DFT results

substitutional N at the O site in a-InGaZnO with In:Ga:Zn = 1:1:2, parent site O, CN = 4: Ga (1.88 Å), Zn (2.02, 2.07, 2.08 Å); HISS (remark: a learned potential made the glass; not checked against measurements, and a related check on crystals missed; a single hole may be bound too weakly; one site in one model; may include the glass's own relaxation; includes a lasting rearrangement of the glass); (0/−) CTL below the CBM 1.91 eV; acceptor ionization energy (0/−) 1.56 eV